Calculated properties

single Mo dopant replacing a host atom 2.5 Å under the Cu(110) surface
functional: rev-vdW-DF2
Mo z-coordinate relative to the top atoms of the clean slab (positive towards vacuum): -2.39 Å
off-site displacement of Mo: 0.08 Å
shortest Mo–Cu distance: 2.49 Å
q_Bader(Mo): 0.51 e
maximum host-atom displacement Δr_max: 0.10 Å